Simulation summary

Within DFT (PBE), Ta2O5 (space group Pbam) (ε_biax = +2.4% in the (010) plane) is found to have a ΔE vs. the undeformed cell of 3.345 meV per atom and a mean in-plane stress σ∥ (positive = tensile) of 1.137 GPa.

An isolated sheet of BiSbS3 (strained +2.4% along both in-plane axes) was studied in DFT-LDA (remark: doubtful), where its valence band maximum below the vacuum level equals 6.2 eV.

Within PBE+D3(BJ), PbZnSeTe (space group R3m) (remark: doubtful) is found to have a unit-cell edge length c of 23.76 Å.

VCl2 (space group C2/m) ([010], [001] shear strain component = +1.5%) was studied in PBE+D3(BJ), where its magnetization M equals 0.0 μB per atom.

ordered Al0.375Ga0.625N (space group Pmm2) was studied in optB88-vdW, where its orientationally averaged effective hole mass (harmonic average) equals 0.439 mₑ.

Within DFT (PBEsol), TiAg (space group P4/nmm) is found to have an electronic density of states near the Fermi level (within about 0.2 eV) of 0.564 states/eV per atom, an average Fermi velocity of 4.147 10⁵ m/s and a Tm of 1299 K. In the lab, it shows a melting point of 1020 °C (γTiCu type, incongruent, peritectic).

Within DFT (PBE), K4CrPtF12 (space group R-3m) is found to have a V/N of 17 Å³/atom.

Within DFT-LDA, Sn6S5Se (space group Amm2) (-3% biaxial strain in the (001) plane, other dimensions held) is found to have a ΔE vs. the undeformed cell of 21.03 meV per atom and a mean in-plane stress σ∥ (positive = tensile) of -5.031 GPa.

Within DFT (PBEsol), ScNbSn4 (space group I422) (ε_biax = -1.5% in the (110) plane) is found to have an electronic density of states near the Fermi level (within about 0.2 eV) of 0.747 states/eV per atom, a ΔE vs. the undeformed cell of 5.150 meV per atom and a mean in-plane stress σ∥ (positive = tensile) of -2.421 GPa.

GdRuNiSi2 (space group I-4m2) (+0.75% uniaxial deformation along [001]) was studied in r2SCAN meta-GGA, where its electronic density of states near the Fermi level (within about 0.2 eV) equals 0.434 states/eV per atom, its spin polarisation near the Fermi level equals 4.91 % and its highest spin magnetic moment among all atomic sites equals 6.836 Bohr magnetons.

Within DFT (PBEsol), lithium niobate-type ZnGeO3 is found to have an effective mass of electrons of 0.22 mₑ.

Within DFT-LDA, ordered In0.5Ga1.5O3 (space group Cm) (at 3 gigapascals) is found to have an effective mass of electrons of 0.21 mₑ.